Computed values

stillwellite-type PrGeBO5 (P31) by r²SCAN => electron density of states mass 0.52 m_e, effective density of conduction states at 300 K 9.5e+18 per cm³, distance to the next conduction band 1.04 eV, hole mass 3.0 m_e, hole density of states mass 9.9 m_e, effective density of valence states at 300 K 7.8e+20 per cm³
triclinic Ca3Mg2FeC6O18 (P-1) by r²SCAN+U shifted to the HSE06 gap => onset of direct absorption at 1 per μm 5.38 eV, calculated onset above band gap 1.26 eV, onset of direct absorption at 10 per μm 6.86 eV, direct absorption at 589 nm 0.00 per μm, efficiency of an ideal solar cell 0.5 μm thick by direct absorption 0.0 %
triclinic NaH2As3O9 (P-1) by r²SCAN + spin-orbit coupling => valence spin splitting 0.00 meV, valence spin splitting coefficient α 0.00 eV Å, conduction spin splitting 0.00 meV, conduction spin splitting coefficient α 0.00 eV Å
tetragonal Nb2Ir9Cu intermetallic (P4/mmm) by r²SCAN => volume 14 Å³ per atom
monazite TbPO4 by r²SCAN => electron mass (at 9° from the normal to the bc plane) 0.71 m_e, electron mass (at 9° from c) 2.7 m_e, electron mass (along b) 3.3 m_e
YGa2 (I41/amd) by r²SCAN => elastic constant (C11) 138 GPa, elastic constant (C12) 56.7 GPa, elastic constant (C13) 43.3 GPa, elastic constant (C33) 196 GPa, elastic constant (C44) 58.6 GPa, elastic constant (C66) 60.7 GPa
tetragonal RhPd8 intermetallic (I4/mmm) by r²SCAN (remark: metallic, and in good metals electrons carry most of the heat) => bulk over shear modulus 2.74, longitudinal sound speed 4.89 km/s, transverse sound speed 2.42 km/s, mean sound speed 2.72 km/s, Debye temperature 329 K, minimum lattice thermal conductivity 0.89 W/(m K)
tetragonal magnesium zinc nickel oxide Mg14ZnNiO16 (P4/mmm) by r²SCAN+U => quadrupole coupling size (Ni) 1.14 MHz, highest NQR line (Ni) 0.571 MHz